Simulation summary

β-ZnP<sub>2</sub>O<sub>6</sub> by r2SCAN → bulk modulus 35 GPa
DyAlO3 (Pnma) by r2SCAN → bulk modulus 213 GPa